DFT results

FePt9W2 in P4/mmm, tetragonal; BEEF-vdW; magnetization M: 0.2 μB per atom